DFT results

Aluminum incorporated on the gallium sublattice in GaOSc3 (No. 194) (1 in 6) was studied in OFR2 (remark: doubtful: it includes the strain energy of another functional's geometry), where its ΔE_sub equals 0.3 eV.
Within PBEsol, the (0001) surface of Ti2W3 (No. 166) (13.7 Å film) is found to have an E_surf of 2.8 J/m2.
Cd3HgS4Se2Zn2 (No. 1) was studied in r2SCAN, where its calculated band gap E_g equals 1.1 eV.
Lead incorporated on the indium sublattice (site 1 of 2) in In3Te4 (No. 166) (1 in 12) was studied in LDA, where its DOS within ~0.4 eV of E_F equals 0.254 states/eV per atom.
The (100) surface of VSiSb (P4/nmm) (3.5 Å film) was studied in MVS, where its magnetization M equals 0.6 μB/atom.
Mg2PdPt (No. 65) was studied in r2SCAN, where its DOS within ~0.4 eV of E_F equals 0.228 states/eV per atom.
FH3K4 (No. 221) was studied in r2SCAN, where its unit-cell edge length a equals 5.533 Å.
A neutral vacancy on the yttrium sublattice in InSe2Y (No. 160) (28-atom cell, from the pure elements) was studied in r2SCAN, where its formation enthalpy equals 4.8 eV.